LiBe$_{2}$BO$_{4}$ (I$\bar{4}$2m, No. 121); r²SCAN; ρ 2.98 g/cm³; decomposition energy ΔE$_{d}$ (compound minus competing phases) 35 meV atom⁻¹
orthorhombic perovskite LaGaO$_{3}$; r²SCAN; ΔH$_{f}$ -3.0 eV atom⁻¹
MgB12C2 (Imma); r²SCAN; magnetic moment 0.0 μB/atom
BaTiSi$_{2}$O$_{7}$ (P4bm, No. 100); at 0 K, r2SCAN; largest linear electro-optic coefficient at constant strain 9.96 pm/V; constant-strain EO figure of merit n³r in the most favorable direction 57.3 pm/V; maximum clamped n³r/ε (ε along the applied field) 6.76 pm/V
SnGe$_{3}$O$_{8}$ (Immm, No. 71); r²SCAN; interband spacing to the next-higher band at the electron band edge 3.13 eV; minimum splitting between the top two valence bands near the VBM 0.61 eV; lowest hole effective mass in any crystal direction 1.28 m₀; m$_{h}$* along the heaviest direction 1.95 m₀; splitting between the spin-up and spin-down valence band maxima 0.00 eV; splitting between the top two valence bands at the VBM 0.75 eV
B3 MgSe; r2SCAN+rVV10; elastic shear modulus 17 GPa; Young's modulus (Y) 46 GPa
AcCoC$_{2}$ (P4$_{1}$, No. 76), temperature: 300; r2SCAN+rVV10; largest principal value of the r2SCAN BTE lattice thermal conductivity tensor at 300 K 11.36 W m⁻¹ K⁻¹; average LTC at 300 K excluding isotope scattering, from r2SCAN Boltzmann transport calculations 10.72 W m⁻¹ K⁻¹; four-phonon scattering fraction for heat-carrying modes at 300 K from the Boltzmann transport equation with r2SCAN 2.4 %; phonon mean free path at 50% cumulative lattice thermal conductivity at 300 K (BTE, r2SCAN) 75.5 nm; a-axis lattice thermal conductivity at 300 K (r2SCAN, phonon BTE) 11.36 W m⁻¹ K⁻¹; lattice contribution to the thermal conductivity along b at 300 K (Boltzmann transport, r2SCAN meta-GGA) 11.36 W m⁻¹ K⁻¹
Ba$_{2}$AlNbO$_{6}$ (Fm$\bar{3}$m, No. 225); r²SCAN; elastic shear modulus 105 GPa; Young's modulus (Y) 262 GPa